{"compound": "monoclinic ordered LaTa0.5Nb0.5O4", "space_group": "C2", "system": "+0.8% isotropic strain within the (100) plane", "method": "evGW0@r²SCAN", "calculated VBM–CBM gap [eV]": 5.98}